Calculated properties

compound & space group & case & expt. & method & remark & result \\
\hline
Mg$_{2}$ScSn intermetallic & P4/mmm & at 4 GPa & - & DFT-HSE06 & - & mean atomic volume 20 Å^3/atom \\
Sr$_{2}$LaCu intermetallic & P4mm & on the lattice of Ca2LaCu & - & DFT-r2SCAN & - & electronic density of states near the Fermi level (within about 0.2 eV) 1.145 states/eV per atom; average v$_{F}$ 2.512 10⁵ m/s; direction-averaged ω$_{p}$ 2.920 eV; bare in-plane plasma frequency ω$_{p}$,ab 3.014 eV; c-axis unscreened plasma energy 2.721 eV; directionally averaged resistivity–mean free path product 18.76 10⁻¹⁶ Ω m² \\
barium calcium oxide (BaCa$_{2}$O$_{3}$) & Immm & on the lattice of BaSr2O3 & - & DFT-r2SCAN & - & lowest zone-centre optic mode frequency (negative when imaginary) -153.3 cm⁻¹ \\
bismuth scandium oxide (BiScO$_{3}$) & R3c & - & - & DFT-r2SCAN & - & ρ 7.260 g/cm^3; mean nearest-neighbour distance 2.106 Å; length of lattice vector a 5.759 Å; unit-cell edge length c 14.42 Å; average distance from Sc to its 6 nearest neighbors 2.129 Å \\
Nb$_{2}$FePtSn$_{2}$ intermetallic & I$\bar{4}$2d & +1.5% biaxial strain in the (100) plane & - & r2SCANh & - & computed minimum vertical band gap 1.341 eV; energy difference ΔE with respect to the unstrained lattice 7.922 meV per atom; mean biaxial stress (tension positive) 4.454 GPa \\
CsRbLiRhBr6 & P3m1 & -1.5% biaxial strain in the (11-20) plane & - & DFT-r2SCAN & without LO-TO splitting & top zone-centre optical mode 297 cm⁻¹ \\
VNb$_{2}$CN$_{2}$ & Amm2 & - & - & PET-OMat-S (machine-learned potential) & - & bulk modulus B$_{0}$ 304 GPa \\
fluorite-type BaF$_{2}$ & - & started as fluorite & band gap = 10.5 eV & DFT-HSE06 & - & computed bandgap energy 8.7 eV \\
NbPtCu & P-6m2 & - & - & PET-OMAD-S (machine-learned potential) & - & polycrystalline shear modulus in the Voigt-Reuss-Hill approximation 71.34 GPa; modulus of elasticity (Hill average) 192.1 GPa; C$_{11}$ 345.9 GPa; C$_{12}$ 196.7 GPa; C$_{13}$ 98.91 GPa; C$_{33}$ 395.6 GPa \\
HfZrMoRh intermetallic & P4mm & - & - & DFT-r2SCAN & doubtful: differences from other cells or methods may come from unequal k-meshes, smearings or other settings; without LO-TO splitting & top zone-centre optical mode 216 cm⁻¹ \\
orthorhombic perovskite SrZrO$_{3}$ & Pnma & +4.5% shear strain between [010] and [100] & - & HISS & - & computed bandgap energy 6.0 eV \\
CsRbHgGeSe4 & I222 & - & - & PET-OMAD-S (machine-learned potential) & - & formation energy from the elements -0.7 eV atom⁻¹ \\
LaTeF & P63/mmc & - & - & PET-MAD-S 1.6 (machine-learned potential) & - & polycrystalline shear modulus in the Voigt-Reuss-Hill approximation 34.11 GPa; modulus of elasticity (Hill average) 87.92 GPa; C$_{11}$ 135.1 GPa; C$_{12}$ 64.51 GPa; C$_{13}$ 38.58 GPa; C$_{33}$ 91.63 GPa \\
Mg$_{3}$ZnGe$_{2}$O$_{8}$ & R$\bar{3}$m & - & - & v2-sregTM & - & conduction-band effective mass 0.31 mₑ \\
barium lithium silver phosphide (Ba$_{2}$LiAgP$_{2}$) & C2/m & - & - & MACE-MPA-0 (machine-learned potential) & - & transverse wave speed c$_{T}$ in a polycrystalline solid 2.413 km s⁻¹; θ$_{D}$ from the mean sound velocity 269.5 K \\
Au$_{3}$Zn intermetallic & I4/mmm & - & - & r2SCAN+SOC & - & formation energy from the elements -0.1 eV atom⁻¹ \\
beryllium cadmium selenide (BeCdSe$_{2}$) & Cm & - & - & DFT-HSE06 & - & computed minimum vertical band gap 2.470 eV \\
YScIn2N4 & P4/mmm & +3.6% biaxial strain in the (001) plane & - & PET-OMAD-S (machine-learned potential) & - & energy difference ΔE with respect to the unstrained lattice 29.34 meV per atom; mean biaxial stress (tension positive) 9.539 GPa \\
La$_{3}$AsPSe & C2/c & - & - & DFT-HSE06 & - & bulk modulus B$_{0}$ 74 GPa \\
HgF2 & Fm-3m & - & - & B3LYP & - & computed bandgap energy 3.0 eV \\
MgYAg$_{2}$ intermetallic & P4/mmm & - & - & OFR2 & - & computed bandgap energy 0.0 eV \\
MgLaPdSi2 & F222 & - & - & HISS & - & mean atomic volume 19 Å^3/atom \\
SnPb₃STeSe₂ & Pmm2 & +2% uniaxial strain along [100] & - & DFT-PBEsol & - & lowest zone-centre optic mode frequency (negative when imaginary) 13.29 cm⁻¹ \\
niobium platinum silicide (NbPtSi$_{2}$) & P4/nmm & - & - & DFT-PBEsol & without LO-TO splitting & top zone-centre optical mode 360 cm⁻¹ \\
calcium tin nitride (CaSn$_{2}$N$_{2}$) & R$\bar{3}$m & - & - & DFT (LDA) & - & lowest zone-centre optic mode frequency (negative when imaginary) 67.92 cm⁻¹ \\
radium oxide (RaO$_{2}$) & C2/m & - & - & DFT-r2SCAN & - & formation energy from the elements -2.0 eV atom⁻¹ \\
scandium aluminum nitride (Sc$_{4}$AlN$_{5}$) & Immm & - & - & r2SCANh & - & computed minimum vertical band gap 1.823 eV \\
lithium lanthanum aluminum telluride (Li$_{2}$LaAlTe$_{4}$) & P2/m & - & - & PET-MAD-S 1.6 (machine-learned potential) & without LO-TO splitting & top zone-centre optical mode 289 cm⁻¹ \\
Sr2PtZn & Amm2 & - & - & DFT-PBEsol & - & mean atomic volume 28 Å^3/atom \\
lanthanum oxide (LaO$_{2}$) & Amm2 & - & - & AM05 & doubtful: it includes the strain energy of another functional's geometry & total-energy difference E − E_Immm 0.67 meV per atom \\
Al$_{4}$Pb intermetallic & I4/m & - & - & PET-OMat-S (machine-learned potential) & - & lowest zone-centre optic mode frequency (negative when imaginary) 92.45 cm⁻¹ \\
hcp Ni & P63/mmc & - & Ni (fcc, Fm-3m): saturation moment per atom = 0.606 μB (0 K) & MGGAC & - & net magnetic moment μ 0.7 μ_B/atom \\